{"formula": "gas-phase dissociative electron attachment e⁻ + OsMe → Os + CH3⁻", "xc": "B2GP-PLYP-D3(BJ)//ωB97X-D3(BJ)", "remark": "not checked against measurements", "thermochemical threshold energy at 0 K [eV]": 2.53}
{"formula": "slab model of the orthorhombic Pbcn HfO2 (011) surface (free-standing, 5 cation layers)", "case": "indices based on a 4.9 × 5.7 × 5.2 Å unit cell, bare surfaces", "xc": "r2SCAN on r2SCAN+rVV10 geometries", "remark": "not checked against measurements", "energy of the crystal that it was cut from relative to the bulk monoclinic (P21/c) phase [meV per cation]": 92.7}